Calculated properties

We ran rev-vdW-DF2//r2SCAN+rVV10 on the reaction S-H* + Hf(NMe2)4 → S-Hf(NMe2)3* + HNMe2 (first ligand exchange) on Ge(100)-(2×1) with SH-Ge-Ge-H dimers, all oriented the same way along the row (A = 1.28 nm² per surface cell) (remark: r2SCAN+rVV10 missed its lab check on barriers; a barrierless path may exist; the reference surface relaxed to a lower form) and found that its barrier height referenced to the adsorbed state is 0.03 eV, its transition state energy with respect to the isolated reactants is -0.57 eV, its reverse reaction barrier relative to the adsorbed product state is 0.81 eV and its overall energy barrier including desorption (largest rise from any state to a later one) is 0.37 eV. When the reaction F* + H* → HF(g) (recombinative desorption) at the two atoms of one dimer (Ge-F and Ge-H) on otherwise clean Si(001)-2×1 (2.36 nm² cell) is calculated with rev-vdW-DF2//r2SCAN+rVV10 (remark: r2SCAN+rVV10 missed its lab check on barriers), the energy barrier is 1.51 eV and the reverse reaction barrier relative to the adsorbed product state is 0.42 eV. We ran ωB97M-V//r2SCAN+rVV10 on the reaction O-Hf(NEtMe)3* + H2 → O-HfH(NEtMe)2* + HNEtMe (co-reactant's ligand exchange; following O-H* + Hf(NEtMe)4 → O-Hf(NEtMe)3* + HNEtMe; the grafted Hf is bonded to one O and one OH of the surface) on α-cristobalite SiO2(101) with 4.9 single silanols per nm² (1.63 nm² cell) (remark: r2SCAN+rVV10 missed its lab check on barriers; a lower path may exist) and found that its barrier height referenced to the adsorbed state is 1.14 eV, its transition state energy with respect to the isolated reactants is 1.04 eV, its reverse reaction barrier relative to the adsorbed product state is 0.58 eV and its overall energy barrier including desorption (largest rise from any state to a later one) is 1.16 eV. When the reaction NH2* → NH* + H* (decomposition of an adsorbed fragment; the group's H moves to a surface C atom that is two bonds from its site) at two neighbouring atoms of a step's edge (C-NH2 and bare C) on 4H-SiC(0001) with single-bilayer steps and hydrogen passivation everywhere but the reaction site (A = 2.62 nm² per surface cell) is calculated with RPBE//r2SCAN+rVV10 (remark: r2SCAN+rVV10 missed its lab check on barriers; the reference surface relaxed to a lower form), the energy barrier is 1.07 eV and the reverse activation barrier E_a(rev) is 1.42 eV.